r2SCAN+rVV10 predicts that the reaction Si-H + H2 → Si-H + H2 of one molecule with one Si-H bond in a-SiCN:H (39 at.% H, Si36N22C28H54) (at one 1.49 Å bond picked as typical, with the attacked Si bonded to 1 H, 1 N and 2 C, and the leaving H to 1 Si, at the transition state) (remark: the glass is a bond-switching model; other bonds change too) has an imaginary frequency (rest of the glass fixed) of 1313 cm⁻¹, a distance of the departing hydrogen atom from the attacked silicon atom of 1.76 Å, a separation between the Si under attack and the incoming molecule's attacking H of 1.75 Å, a H···H distance (attacking atom of the molecule to transferred atom) of 1.11 Å and a distance d between the departing hydrogen and the hydrogen being transferred of 1.01 Å.
r2SCAN+rVV10 predicts that the reaction Si-C + H2 → Si-H + H-C of one molecule with one Si-C bond in amorphous SiBCN with 8% H (modelled as Si28B24N54C8H10) (at one 1.9 Å bond picked as typical, with the attacked Si bonded to 3 N and 1 C, and the leaving C to 2 B and 2 Si at angles of 99°, 107° and 119° to the bond, at the transition state) (remark: the glass is a bond-switching model; other bonds change too) has an imaginary frequency (rest of the glass fixed) of 830 cm⁻¹, a distance of the departing carbon atom from the attacked silicon atom of 2.66 Å, a separation between the Si under attack and the incoming molecule's attacking H of 1.60 Å, a H···H distance (attacking atom of the molecule to transferred atom) of 0.97 Å and a distance between the leaving C and the transferred H of 1.44 Å.
r2SCAN+rVV10 predicts that the reaction Si-Si + NH3 → Si-NH2 + H-Si of one molecule with one Si-Si bond in hydrogenated amorphous silicon carbide (a-SiC:H, 42 at.% H, Si40C44H60 cell) (at one 2.31 Å bond picked as typical, with the attacked Si bonded to 1 H, 2 C and 1 Si, and the leaving Si to 2 C and 2 Si at angles of 103°, 113° and 114° to the bond, at the transition state) (remark: the glass is a bond-switching model; other bonds change too) has an imaginary frequency (rest of the glass fixed) of 1163 cm⁻¹, a distance of the leaving Si from the Si under attack of 2.62 Å, a d(Si–N) between the attacked atom and the N from the molecule of 1.91 Å, a separation of the migrating hydrogen from the molecule-derived nitrogen of 1.52 Å and a distance between the leaving Si and the transferred H of 1.80 Å.